Simulation summary

With r²SCAN+rVV10, we obtain for near-interface V_O, amorphous SiO₂ on 1L MoS₂ (d = 6.5 Å from interface 2 into a-SiO₂, local coordination 2 × Si) (remark: one site in one model; one charge is only metastable; a nearby site is lower; a lower state of another sort isn't counted; not converged with the cell's size; the same calculation in HSE06 missed its lab check) an ε(+1/0) − E_VBM (monolayer MoS₂) of -2.32 eV.